Calculated properties

optB86b-vdW on r2SCAN geometries run on TaN in P-6m2, Au on N's site, rich limits set by the pure elements or spontaneous vacancies, ignoring other compounds (remark: not checked against measurements; may not be converged with the cell's size) finished: solution energy (Ta-rich, Au from bulk Au) = 9.14 eV, solution energy (N-rich, Au from bulk Au) = 11.81 eV